Compound; Symmetry; Theory; Result
SrAg₂Au; R3m, rhombohedral; DFT-r2SCAN; ρλ figure of merit along the worst transport axis 28.0 ×10⁻¹⁶ Ω m²
TiIr₂Pd; P4/mmm, tetragonal; DFT-r2SCAN; ρλ figure of merit along the worst transport axis 12.8 ×10⁻¹⁶ Ω m²
SrZnGa; C2/m, monoclinic; DFT-r2SCAN; ρλ figure of merit along the worst transport axis 33.9 ×10⁻¹⁶ Ω m²
La₂Ge₂Se; R3̄m, rhombohedral; r2SCAN+rVV10; ρλ figure of merit along the worst transport axis 67.7 ×10⁻¹⁶ Ω m²
La₄Pd₃Ge; Pmm2, orthorhombic; DFT-r2SCAN; ρλ figure of merit along the worst transport axis 66.5 ×10⁻¹⁶ Ω m²
Cu₂NiSi; I4̄m2, tetragonal; DFT-r2SCAN; ρλ figure of merit along the worst transport axis 7.37 ×10⁻¹⁶ Ω m²
Co3Si4; Pnma; DFT-r2SCAN; ρλ figure of merit along the worst transport axis 80.8 ×10⁻¹⁶ Ω m²
RbTi₂Cl₈; P1̄, triclinic; r2SCAN+U+rVV10; "ρλ figure of merit along the worst transport axis 408 ×10⁻¹⁶ Ω m²; transport spin polarisation 100 %"
Ti₂MnIr₂AgAl₂; P4̄m2, tetragonal; DFT-r2SCAN; ρλ figure of merit along the worst transport axis 24.4 ×10⁻¹⁶ Ω m²
Nb₁₂VAl₃; Pmmm, orthorhombic; DFT-r2SCAN; "ρλ figure of merit along the worst transport axis 16.3 ×10⁻¹⁶ Ω m²; transport spin polarisation -4 %"
Sc4Ag; I4/mmm; DFT-r2SCAN; "ρλ figure of merit along the worst transport axis 24.7 ×10⁻¹⁶ Ω m²; transport spin polarisation -14 %"
MgPd₁₅In₄; P4/mmm, tetragonal; DFT-r2SCAN; ρλ figure of merit along the worst transport axis 17.0 ×10⁻¹⁶ Ω m²
Na₆CdF₁₂; R3̄, rhombohedral; DFT-r2SCAN; "ρλ figure of merit along the worst transport axis 135 ×10⁻¹⁶ Ω m²; transport spin polarisation -100 %"
AgPd₂O₄; C2/m, monoclinic; DFT-r2SCAN; ρλ figure of merit along the worst transport axis 337 ×10⁻¹⁶ Ω m²
Ba₂MgPt₃Ga₄; P4̄m2, tetragonal; DFT-r2SCAN; ρλ figure of merit along the worst transport axis 28.7 ×10⁻¹⁶ Ω m²
Ba₆AgN₂; C2/m, monoclinic; r2SCAN+rVV10; "ρλ figure of merit along the worst transport axis 133 ×10⁻¹⁶ Ω m²; transport spin polarisation -11 %"